DFT results

crystal, space group, system, theory, remark, result, experiment
In2Al2N3Sb, No. 156, under biaxial strain of -2% in the (0001) plane, rev-vdW-DF2, -, volume 16.1 Å³ per atom, -
Sn3GeO8, No. 25, -, revTPSS, doubtful: it includes the strain energy of another functional's geometry, energy relative to the Immm order 6.346 meV/atom, -
CaMg2Pb, No. 123, -, PET-MAD-S 1.6 (machine-learned potential), without LO-TO splitting, top optical phonon 195 cm⁻¹, -
CoAl3, No. 123, +2.4% biaxial (001) strain at constant perpendicular cell length, r²SCAN, -, lowest optical phonon at the zone centre (negative if imaginary) 103.3 cm⁻¹, -
NaLaHf2Se6, Amm2, -, GGA-PBE, -, mean electron mass 0.42 electron masses, -
EuCuCd4, P-62m, -, PBE+U, -, largest spin moment on one atom 6.760 μB, -
L10 NiFe, No. 123, -, revPBE, -, net moment 1.64 μB per atom, "Fe0.5Ni0.5 (alloy, Fm-3m): saturation moment per atom = 1.56 μB (single crystal, 300 K, disordered, volume magnetization)"
HfWO4, No. 7, under biaxial strain of -0.5% in the (001) plane, GGA-PBE, -, longest distance from W to its first shell of neighbours 2.191 Å; strain normal to the (001) plane 0.501 %, -